Computed values

| formula | symmetry | case | method | result | measured |
|---|---|---|---|---|---|
| Sc2SeS2 | Fddd | (100) surface | r2SCAN meta-GGA | surface energy 0.53 J/m2 | - |
| La3SiN | Pnma | - | r2SCAN, from the optical spectrum | plasma energy of the free electrons 2.21 eV | - |
| rhombohedral LaAlO3 | R-3c | - | HSE06 hybrid DFT | calculated least direct gap 5.34 eV | band gap = 5.6 eV (perovskite) |
| SmPdZn intermetallic | P-62m | - | r2SCAN meta-GGA | bulk modulus 92 GPa | - |
| perovskite CsCaF3 | - | - | r2SCAN meta-GGA | density 4.15 g/cm³; energy above competing phases -11 meV/atom; cohesive energy 4.81 eV/atom | - |
| Sr4Nb2O9 | P21/c | - | HSE06 hybrid DFT | calculated least direct gap 4.92 eV; calculated band gap with spin-orbit coupling 4.85 eV; density 5.23 g/cm³; energy above competing phases 17 meV/atom | - |
| Sb2Te3 | C2/m | - | r2SCAN+D4 | bulk modulus 19 GPa | Sb2Te3 (R-3m): bulk modulus = 44.8 GPa (single crystal) |
| Ba2CaUO6 (barium calcium uranium oxide) | P2_1/c | (11-1) surface | r2SCAN meta-GGA | surface energy 0.92 J/m2 | - |
| Pb3CdSe4 (lead cadmium selenide) | R-3m | - | HSE06 hybrid DFT | calculated band gap 0.91 eV | - |
| ZrS3 | P21/m | - | r2SCAN+rVV10 | density 3.72 g/cm³; energy above competing phases -93 meV/atom; cohesive energy 5.22 eV/atom | density = 3.66 g/cm³ (monoclinic, 298 K) |
| Cu2MgSiSe2S2 | Pmn2_1 | - | r2SCAN meta-GGA | bulk modulus 72 GPa | - |
| α-FeF3 | - | - | r2SCAN meta-GGA | largest atomic moment 3.99 μB; magnetisation 0.00 T; lead of parallel spins over the best other order -188 meV per magnetic atom | ordered moment = 4.45 μB (rhombohedral, for Fe, neutron diffraction), saturation magnetisation = 0.004 T (300 K) |